Simulation summary

Formula & Space group & Case & Theory & Remark & ¹¹⁹Sn isotropic hyperfine parameter [MHz] & Axial component b of the tin-119 hyperfine tensor (A∥ = A$_{iso}$ + 2b) [MHz] \\
\hline
rutile SnO2 & P42/mnm & Y on Sn's site, charge 0, spin 1/2, about Cs symmetry, nucleus: Sn with 6 O at 1.99 to 2.14 Å, 2.14 Å from the atom with the most spin & r²SCAN on HSE06 geometries & the isotropic part lacks core polarization & 132 & 4.04 \\
m-hafnium(IV) oxide & - & tin-tin pair (Sn$_{\mathrm{Hf}}$–Sn$_{\mathrm{Hf}}$), charge -1, spin 1/2, about C1 symmetry, nucleus: Sn with 6 O at 2.03 to 2.21 Å, part of the defect, 4.0 Å from the atom with the most spin & r²SCAN on HSE06 geometries & this charge is never the stable one; the isotropic part lacks core polarization & -966 & -7.08 \\